According to HISS, hydrogen interstitial defect in a-In-Zn-O, In/Zn = 1/2 (simulation cell of 156 atoms, sample ID 2, Fermi level at the conduction band bottom, energies vs. ½H2) (remark: a learned potential made the glass; not checked against measurements; includes a lasting rearrangement of the glass) has a formation energy of the charge -1 defect at its most stable site as an OH group with two electrons trapped alongside of -0.28 eV.
According to r²SCAN-D4//ωB97X-D3(BJ), gaseous CoCp(thf)⁺ (quartet, cation of: (cyclopentadienyl)(tetrahydrofuran)cobalt) (remark: the doublet is spin-contaminated, so the true gap may differ much) has an Eel(doublet) − Eel(quartet) of 0.31 eV.
According to r²SCAN+rVV10//rev-vdW-DF2, the reaction Ni(tmeda)Cl* + AlH3Cl* → NiH(tmeda)Cl* + AlH2Cl* on Al-terminated Ni2Al3(10-11) (tmeda: tetramethylethylenediamine) (remark: the same calculation in rev-vdW-DF2 missed its lab check; the barrier may be far too high, as the path may not begin at the reactant's lowest pose; only an estimate, as no saddle converged) has a reaction barrier referenced to the separately adsorbed reactants of 0.68 eV.
At the harmonic transition-state theory on r²SCAN+rVV10//rev-vdW-DF2 level, the reaction RuCl4* → RuCl3* + Cl* on Ru/Si-terminated CsCl-type RuSi(110) with 4.1 N(CH3)2 per nm² preadsorbed (surface cell area 0.97 nm²) (remark: the same calculation in rev-vdW-DF2 missed its lab check on clean surfaces' barriers; the saddle has no imaginary mode on a rigid slab; the surface itself rearranges; the layer rearranges into a higher form than its reference, and a lower one may exist; any barrier to entering the layer is left out; may be too fast, as any rise to the separated fragments isn't counted; may be bound too weakly, as this method favours another spin) shows a log10 of the reactive sticking probability at 300 °C, assuming no blocking by the layer of 0.0.
According to ωB97M-V/SMD//B3LYP-D4, the aqueous cleavage of the Si-O bond of Si(NH2)2(OH)-OSiH3 (a cluster model of silicon oxynitride) by water (helped by NH3) (3 further explicit waters, etchant at 1 mol/L, associative path) (remark: this method missed its lab check) has a relative free energy of the product complex (PC) at 25 °C, with the sum of the isolated reactants set to zero of 38.8 kJ mol⁻¹.
According to transition-state theory with Eckart tunneling on ωB97M-V//ωB97X-D3(BJ), AlCl3 + GeH2 → Al(GeH2Cl)Cl2 (insertion, gas phase) (remark: this method missed its lab check on rates; in ωB97M-V at 300 °C it's limited by collisions, so only an upper bound; overstated, as the saddle lies below the reactants; may be far slower at low pressure) has a log10 k_HPL at 100 °C (k in cm³/molecule/s) of -9.5, a log10 k_HPL at 200 °C (k in cm³/molecule/s) of -9.4, a log10 k_HPL at 300 °C (k in cm³/molecule/s) of -9.4 and a log10 k_HPL at 400 °C (k in cm³/molecule/s) of -9.4.
At the r²SCAN+rVV10 level, NO on NH2/H-terminated Si(100)-(2×1), one of each per dimer, with the NH2 groups all on one side of the dimer row (adsorbed as the whole molecule, 0.85 per square nanometre) (remark: at best metastable, as a reacted form is lower in r2SCAN+rVV10) shows an adsorption-induced deformation energy of the surface of 0.01 eV, an adsorbate deformation energy of 0.00 eV, an interaction energy of the strained adsorbate and surface in the distortion/interaction analysis of -0.23 eV, an adsorption energy contribution from nonlocal vdW correlation of -0.08 eV, an adsorption-induced change in zero-point energy of 0.02 eV and a largest harmonic wavenumber of the adsorbed species of 1861 cm⁻¹.
At the LAK on r²SCAN geometries level, an O atom (neighbours Ga at 1.83 Å (which has 4 O), Ga at 1.89 Å (5 O), Ga at 1.93 Å (3 O); 3.0 Å from the defect) at an O vacancy (charge 0; the missing O was bonded to 3 Ga; nearest metals Ga at 1.5 Å, Ga at 1.6 Å, Ga at 2.3 Å, Ga at 3.4 Å and Ga at 3.4 Å) in amorphous Ga-Zn-O with Ga:Zn = 5:1 (remark: such values missed their lab check; a learned potential made the glass) shows a C_Q(¹⁷O) of 4.37 MHz and an EFG asymmetry parameter η of 0.24.
According to transition-state theory on HSE06-D3(BJ)//r²SCAN+rVV10, the reaction N-Si(NCO)3* + NH3 → N-Si(NCO)2(NH2)* + HNCO (co-reactant's ligand exchange; following N-H* + Si(NCO)4 → N-Si(NCO)3* + HNCO; the grafted Si is bonded to one NH of the surface) on β-Si3N4(0001) with 6.0 NH2 and 6.0 NH per nm² (1.50 nm² cell) (remark: r2SCAN+rVV10 missed its lab check on barriers; a higher saddle may lie on the way; the products lie above the transition state) has a log10 k for the surface reaction of the adsorbed reactant (k in s⁻¹, 300 °C) of 7.3 and a log10 k for the surface reaction of the adsorbed reactant (k in s⁻¹, 400 °C) of 7.8.
At the HSE06 level, the Ca-S pair (Ca_Hf–S_O) in m-HfO2 (charge -1, spin 1/2, on the O site with 3 Hf at a mean 2.08 Å, about C1 symmetry, nucleus: O with 2 Hf at 1.97 to 2.03 Å and 1 Ca at 2.22 Å, 3.11 Å from the atom with the most spin) (remark: this charge is never the stable one) shows a smallest-magnitude principal value of the ¹⁷O hyperfine tensor of -2.99 MHz, an intermediate-magnitude principal value of the ¹⁷O hyperfine tensor of -3.06 MHz, a ¹⁷O principal hyperfine coupling constant (largest in magnitude) of -11.2 MHz and a core contribution to the ¹⁷O Fermi contact term of 2.04 MHz.
According to r²SCAN on HSE06 geometries, the As-Sc pair (As_N–Sc_Ga) in wurtzite GaN (charge +2, spin 1, about Cs symmetry, nucleus: Sc with 4 N at 2.04 to 2.26 Å, 1 As at 2.52 Å and 3 Ga at 2.73 Å, part of the defect, 2.52 Å from the atom with the most spin) (remark: not checked against measurements) has a ⁴⁵Sc quadrupolar coupling constant CQ of -16.2 MHz.
According to HSE06-D3(BJ)//r²SCAN+rVV10, the reaction O-Sb(NMe2)2* + H2O → O-Sb(NMe2)(OH)* + HNMe2 (co-reactant's ligand exchange; following O-H* + Sb(NMe2)3 → O-Sb(NMe2)2* + HNMe2; the grafted Sb is bonded to one O of the surface) on α-cristobalite SiO2(101) with 4.9 single silanols per nm² (1.63 nm² cell) (remark: not checked against measurements) has a pre-reaction adsorption energy, negative when bound of -0.67 eV.